{"compound": "a-SiO2 (4.1 F/nm²)", "system": "etch step (*O)2SiF2 + HF(g) + NH3(g) → (*O)SiF3 + *OH + NH3(g) (HF breaking the Si-O back bond, with NH3 as the proton's relay; once the site has reacted with 1 HF), at the Si that starts bonded to F at 1.56, F at 1.57, O at 1.60 and O at 1.60 Å, whose 1.60 Å bond breaks, 1.45 nm² cell", "method": "transition-state theory on rev-vdW-DF2//r2SCAN+rVV10", "remark": "r2SCAN+rVV10 missed its lab check on barriers; one patch of a glass that a learned potential made; one site of one small amorphous model; the products lie above the transition state; the surface is metastable, as it has a lower form", "log10 of the rate constant in per second for surmounting the barrier from an intermediate at 25 °C": 10.6, "log10 of the rate constant in per second for surmounting the barrier from an intermediate at 250 °C": 11.9}